DFT results

crystal	space group	functional	magnetic moment per atom [μB per atom]
AgTe₇	C2, No. 5	r2SCAN+rVV10	0.00
Zr₂RhPtCuSn₂	R3m, No. 160	r2SCAN+rVV10	0.00
Zn₄SiAs₄	P4̄3m, No. 215	HSE06	0.00
ZnAu₂SiTe₄	I4̄, No. 82	r2SCAN	0.00
Rb₃Sb₂Br₉	P3̄c1, No. 165	r2SCAN+rVV10	0.00
biphenyl (C₁₂H₁₀)	-	HSE06+D3	0.00
SrNb₂N₄	Pnma, No. 62	HSE06	0.00
MgAlON	I4₁md, No. 109	r2SCANh	0.00